r²SCAN predicts that HgSnSe [P3m1] (remark: without LO-TO splitting) has a highest phonon wavenumber at q = 0 (without LO–TO splitting) of 154 1/cm.

N12-SX gives In₂Al₄P₅Sb [P3m1] a calculated Eg^dir of 1.511 eV.

LDA predicts that Sr₂N [R3̄m] (in the Ba₂N lattice) has a DOS near EF (about ±0.2 eV) of 0.328 states/eV per atom and an average electron speed at the Fermi level of 4.819 10⁵ m/s.

r²SCAN gives K₂TiBr₄I₂ [C2/m] (under 1.5 GPa) a V/N of 31.8 Å^3/atom.

LDA predicts that TaNb₂MoAs₄ [Pmm2] (remark: doubtful: the average over energy may be far from the value at the Fermi level itself, and can even change the other way) has a DOS near EF (about ±0.2 eV) of 0.373 states/eV per atom.

r²SCAN gives Co₃Ni₅Si₄ [P3m1] (in the Co₃Ni₅Ge₄ lattice) a mean nearest-neighbour distance of 2.359 angstrom and a mean bond length between the Si site and its 11 nearest neighbours of 2.504 angstrom.

TM predicts that TiMo2SiN2 [P4mm] has a DOS near EF (about ±0.2 eV) of 0.895 states/eV per atom.

HSE06 predicts that RbKCu₄Cl₄I₂ [Pm] has a conduction-band effective mass of 0.37 mₑ.

SCAN gives W₂RuCo [P4/mmm] a DOS near EF (about ±0.2 eV) of 0.718 states/eV per atom and an average electron speed at the Fermi level of 5.449 10⁵ m/s.

r²SCAN gives Ba₈LaYN₁₀ [P4] a V/N of 21.1 Å^3/atom.

GGA-PBEsol gives K₂Ti₄O₉ [C2/m] (remark: doubtful) a conduction-band effective mass of 2.46 mₑ.

LDA predicts that C₁₆H₄F₆P₂Se₂ [P1̄] (under 1.5 GPa) has a conduction-band effective mass of 3.77 mₑ.